Within optB88-vdW//rev-vdW-DF2, the reaction RuF5* + AlCl2* → RuF4* + AlCl2F* on Al-terminated RuAl(100) (remark: this method puts whole depositions too far uphill) is found to have a reaction energy (each species adsorbed separately) of -2.68 eV.
decomposition of adsorbed Mo(CO)2 to adsorbed Mo(CO) and adsorbed CO on Mo(110) with 10.7 preadsorbed N atoms per nm² (slab area 1.12 × 10⁻¹⁴ cm² per cell) was studied in RPBE//rev-vdW-DF2 (remark: this method puts whole depositions too far uphill; the surface itself rearranges; the layer has a lower arrangement that the search missed), where its reaction energy (each species adsorbed separately) equals -0.50 eV.
Within r2SCAN+rVV10, the reaction [C2H3O2]* + Ru(C6H6)(chd) → [C2H3O2]Ru(C6H6)* + chd (Ru(C6H6)(chd) = (benzene)(1,3-cyclohexadiene)ruthenium) at a full inhibitor layer of acetic acid (bound by AcOH + NH2* → C2H3O2* + NH3; 4.3 per nm²), less one molecule per cell, on a-Si3N4 with 4.3 NH2/nm² and 4.3 NH/nm² (1.16 nm² of surface per supercell) (remark: not checked against measurements; its edge-sharing tetrahedra may be unusually reactive; one patch of a glass that a learned potential made; the slab has a lower form) is found to have a reaction energy (from the separated reactants to the separated products) of 2.34 eV.
Within RPBE//rev-vdW-DF2, dissociation of adsorbed cyclo[CH2CH2CH2CH2CHCH] into cyclo[CH2CH2CH2CHCHCH]* and H* on Ir(111) (remark: not checked against measurements) is found to have a reaction energy (each species adsorbed separately) of -0.33 eV.
the reaction Mo((CH3)3CN)(N(CH3)2)* → Mo(N(CH3)2)* + (CH3)3CN* on Si-terminated hexagonal MoSi2(10-11) was studied in r2SCAN+rVV10//rev-vdW-DF2 (remark: this method puts whole depositions too far uphill), where its reaction energy (each species adsorbed separately) equals -0.27 eV.
The reaction O-SiH2(NHtBu)* + H → O-SiH(NHtBu)* + H2 (hydrogen abstraction by a radical; following O-H* + SiH2(NHtBu)2 → O-SiH2(NHtBu)* + tBuNH2; the grafted Si is bonded to one O of the surface) on (101) face of α-cristobalite (SiO2) bearing 4.9 single silanols (≡Si–OH) per square nanometre (simulation box cross-sectional area: 1.63 nm2) was studied in RPBE//r2SCAN+rVV10 (remark: not checked against measurements), where its reaction energy (from the separated reactants to the separated products) equals -0.74 eV, its reaction energy (from the separated reactants to the adsorbed products, before desorption) equals -0.69 eV and its desorption energy of the gaseous product equals -0.05 eV.
The reaction Ta(NMe2)5 → C10H29N5Ta* + H* (by C-H scission; Ta(NMe2)5 = pentakis(dimethylamido)tantalum) at a full inhibitor layer of acetylacetone (enol) (bound by Hacac → C5H7O2* + ½ H2; 2.7 per nm²), less one molecule per cell, on clean (111) facet of Cu (1.48 nm² of surface per supercell) was studied in r2SCAN+rVV10 (remark: not checked against measurements; a product has no bond to the surface, and might desorb; the inhibitors move aside, over an unknown barrier), where its reaction energy (from the separated reactants to the adsorbed products) equals -0.45 eV.
dissociation of adsorbed SiBr2Cl into SiBrCl* and Br* on Si-terminated NbSi2(10-12) was studied in optB88-vdW//rev-vdW-DF2 (remark: not checked against measurements), where its reaction energy (each species adsorbed separately) equals -0.34 eV.